Computed values

Within r²SCAN+rVV10, As₂O₂S (space group P1, no. 1) is found to have a modulus of elasticity in shear of 8 GPa and an E of 20 GPa. Within r²SCAN, CaMgS₂ (space group R3̄m, no. 166) is found to have a modulus of elasticity in shear of 45 GPa and an E of 112 GPa. Within r²SCAN, CsCl-type LuIr is found to have a modulus of elasticity in shear of 43 GPa and an E of 119 GPa. Ga₂AlN₃ (space group P3m1, no. 156) was studied in r²SCAN, where its modulus of elasticity in shear equals 118 GPa and its E equals 297 GPa. CsPbH₃ (space group R3m, no. 160) was studied in r²SCAN, where its modulus of elasticity in shear equals 3 GPa and its E equals 9 GPa. NaMgPO₄ (space group P6₃, no. 173) was studied in GGA-PBEsol, where its modulus of elasticity in shear equals 21 GPa and its E equals 53 GPa. YBeB (space group P6̄m2, no. 187) was studied in r²SCAN, where its modulus of elasticity in shear equals 81 GPa and its E equals 195 GPa. Within r²SCAN, AcZn₂ (space group Imma, no. 74) is found to have a modulus of elasticity in shear of 15 GPa and an E of 40 GPa.